Calculated properties

At the ωB97M-V//ωB97X-D3(BJ) level, gaseous Pd(hfac)⁻ (singlet, anion of: (hexafluoroacetylacetonato)palladium) shows a triplet energy relative to the singlet (without ZPE) of 0.55 eV.
At the r²SCAN level, an O atom (bonded to 1 In and 3 Zn; 3.65 Å from the defect) at interstitial H (charge -1; as H on metal; nearest metals Zn at 1.7 Å, Zn at 1.7 Å, Zn at 1.8 Å, Zn at 2.8 Å and In at 3.2 Å) in amorphous In-Zn oxide (In:Zn = 1:2) (remark: such values missed their lab check; a learned potential made the glass; it may ionize in a larger cell; usually not the lowest form at this charge) shows a ¹⁷O QCC (C_Q) of -3.08 MHz and an electric field gradient asymmetry parameter of 0.32.
At the ωB97M-V/SMD//B3LYP-D4 with 12 explicit outer waters level, [Ga(NH3)2(H2O)4]³⁺(aq) + NH3(aq) ⇌ [Ga(NH3)3(H2O)3]³⁺(aq) + H2O (remark: this method missed its lab check; the method's mean absolute error on like measurements is 1.8 log units) shows a log10 of the association constant at 25 °C of 3.6 and a standard free energy of reaction (ΔG°_r, 25 °C) of -20.7 kJ/mol.
According to rev-vdW-DF2, SiH2CH3 adspecies on the Si termination of C54 TiSi2(111) has a net QTAIM charge on the adsorbate of -0.01 e, a work function change upon adsorption at one adsorbate per 1.36 nm² of -0.34 eV and a largest harmonic frequency of the adsorbed species of 3026 1/cm.